Formula; Symmetry; Case; Functional; Remark; Result
Cd4FeOTe2Se2; C2; -; TPSS; doubtful: the run may have ended in a false, metastable or unconverged electronic or spin state; "density of states N(E) averaged over approximately E_F ± 0.4 eV 0.222 states/eV per atom; spin polarisation of the electronic states near the Fermi level -85.90 %"
O1 Se2 V1 Y1; C2/m; barium on the yttrium site, 1 in 6; GGA-PBEsol; -; "density of states N(E) averaged over approximately E_F ± 0.4 eV 0.552 states/eV per atom; spin polarisation of the electronic states near the Fermi level 89.87 %; net spin magnetisation per cell 11.21 μ_B; highest spin magnetic moment among all atomic sites 1.870 μ_B"
scandium bismuth oxide Sc₂BiO; P4/nmm; -; r2SCAN-L; -; density of states N(E) averaged over approximately E_F ± 0.4 eV 0.469 states/eV per atom
yttrium copper phosphide YCuP; I4₁md; lanthanum on the yttrium site, 1 in 10; rev-vdW-DF2; -; density of states N(E) averaged over approximately E_F ± 0.4 eV 0.433 states/eV per atom
yttrium zirconium arsenide YZrAs; I4/mmm; -; HSE; -; density of states N(E) averaged over approximately E_F ± 0.4 eV 0.714 states/eV per atom
intermetallic Sr₂Rh₄Ga₃Sn; P-4m2; neutral tin on the gallium site (4-fold site), 30-atom cell; GGA-PBEsol; -; density of states N(E) averaged over approximately E_F ± 0.4 eV 0.467 states/eV per atom
Ca3Pt2Ni7; R-3m; neutral Ni-on-Pt antisite, 36-atom cell; HSE12; -; "density of states N(E) averaged over approximately E_F ± 0.4 eV 0.241 states/eV per atom; spin polarisation of the electronic states near the Fermi level -17.01 %; highest spin magnetic moment among all atomic sites 1.006 μ_B"
intermetallic Ba₄CaInAl₅; P-6m2; mercury on the aluminum site (4-fold site), 1 in 20; r²SCAN; -; density of states N(E) averaged over approximately E_F ± 0.4 eV 0.565 states/eV per atom